{"compound": "Ga6Te3SeS2", "space_group": "Cm", "system": "sheet, 2 layers", "method": "r²SCAN+rVV10+SOC", "remark": "doubtful", "ionization potential [eV]": 5.16}
{"compound": "tetragonal YNbO₄ (001)", "system": "5.4 Å film", "method": "LDA", "ionization potential [eV]": 7.57}
{"compound": "Rb2LiCrBr6", "space_group": "P-3m1", "system": "(10-10) surface, 18.9 Å film", "method": "PBEsol", "ionization potential [eV]": 5.23}
{"compound": "MgCd₂S₂Te (11-20)", "space_group": "P3m1, #156", "system": "4.2 Å film", "method": "r2SCAN", "ionization potential [eV]": 6.22}
{"compound": "GaAl2P2Sb", "space_group": "Cm", "system": "(010) surface, 6.0 Å film", "method": "HSE06", "ionization potential [eV]": 5.78}
{"compound": "Sn₄GeTe₅ (100)", "space_group": "I4, #79", "system": "19.7 Å film", "method": "LDA", "ionization potential [eV]": 4.73}
{"compound": "Ca2Zr3O8", "space_group": "C2/m", "system": "(100) surface, 5.2 Å film", "method": "r2SCAN", "ionization potential [eV]": 4.49}
{"compound": "WVO4", "space_group": "P-421m", "system": "(100) surface, 9.4 Å film", "method": "HISS", "ionization potential [eV]": 5.80}
{"compound": "Tl₂ReBr₆", "space_group": "C2/m, #12", "system": "2D sheet, 2 layers", "method": "LDA", "remark": "not the ground state", "ionization potential [eV]": 5.65}
{"compound": "IrAsTe", "space_group": "P21/c", "system": "(001) surface, 9.3 Å film", "method": "LAK", "ionization potential [eV]": 4.80}
{"compound": "SnO2", "space_group": "Fd-3m", "system": "(001) surface, 11.2 Å film", "observed": "SnO2 (P42/mnm): ionisation energy 8.6 eV", "method": "LAK", "ionization potential [eV]": 6.53}
{"compound": "Cd₂Zn₃STe₄ (11-20)", "space_group": "R3m, #160", "system": "6.5 Å film", "method": "PBEsol", "ionization potential [eV]": 5.40}
{"compound": "Mo₂SeTe₃", "space_group": "P2/m, #10", "system": "2D sheet, 4 layers", "method": "rVV10", "ionization potential [eV]": 4.93}
{"compound": "RbIF", "system": "slab model of the (101) surface, about 8 Å thick (on the ordered crystal's own axes), with K for the outermost Rb", "method": "r2SCAN", "ionization potential [eV]": 4.69}
{"compound": "CdAt₂", "space_group": "R-3m, #166", "system": "2D sheet, 4 layers", "method": "HSE06+D3", "ionization potential [eV]": 6.35}
{"compound": "GeSe", "system": "substitutional Al impurity at the Ge site in a sheet, 3.7% Al", "method": "HISS", "remark": "doubtful", "ionization potential [eV]": 5.35}
{"compound": "Lu₂ZrO₅", "system": "slab model of the (001) surface, about 11 Å thick (on the ordered crystal's own axes), with Y for the outermost Lu", "method": "MS1", "ionization potential [eV]": 4.33}
{"compound": "Ba4TeI4", "space_group": "C2/m", "system": "(110) surface, 9.2 Å film", "method": "HSE06", "remark": "doubtful: this k-mesh is coarse for a metal", "ionization potential [eV]": 2.71}
{"compound": "MnC₂O₆", "space_group": "R-3, #148", "system": "2D sheet, 4 layers", "method": "MS-B86bl", "ionization potential [eV]": 7.70}
{"compound": "InAl₃As₃Sb (010)", "space_group": "Cm, #8", "system": "10.4 Å film", "method": "r2SCAN", "ionization potential [eV]": 5.38}
{"compound": "Zn₂OSe (110)", "space_group": "I-42d, #122", "system": "7.2 Å film", "method": "SG4", "ionization potential [eV]": 5.49}
{"compound": "BiTeCl", "space_group": "P6₃mc, #186", "system": "2D sheet, 1 layer", "method": "HSE06@PBE", "remark": "doubtful", "ionization potential [eV]": 6.25}
{"compound": "vacancy-ordered double perovskite Cs₂HfBr₆ (111)", "system": "12.4 Å film", "method": "rMS-RPBEl", "ionization potential [eV]": 6.31}
{"compound": "GeS", "system": "2D sheet", "method": "PBEsol", "remark": "doubtful", "ionization potential [eV]": 6.53}
{"compound": "BiTe₂", "space_group": "C2/m, #12", "system": "2D sheet, 2 layers", "method": "HISS", "ionization potential [eV]": 5.04}
{"compound": "In2AlNAs2", "space_group": "P3m1", "system": "(11-20) surface, 7.9 Å film", "method": "r2SCAN", "ionization potential [eV]": 5.28}
{"compound": "BSe", "space_group": "P-3m1, #164", "system": "2D sheet, 3 layers", "method": "HSEsol", "ionization potential [eV]": 5.76}
{"compound": "TlCl (001)", "space_group": "Fm-3m, #225", "system": "12.7 Å film", "method": "r2SCAN", "ionization potential [eV]": 5.75}
{"compound": "VPt₃S₂Se₆", "system": "2D sheet", "method": "r²SCAN+rVV10", "ionization potential [eV]": 5.50}
{"compound": "AuCoF6", "system": "sheet", "method": "vdW-DF-cx", "ionization potential [eV]": 7.90}
{"compound": "SrCaCu₂P₂ (11-20)", "space_group": "P-3m1, #164", "system": "4.0 Å film", "method": "N12", "ionization potential [eV]": 3.25}
{"compound": "Li2AcBS4", "space_group": "I-42m", "system": "(100) surface, 15.8 Å film", "method": "r²SCAN+D3(BJ)-ATM", "ionization potential [eV]": 6.22}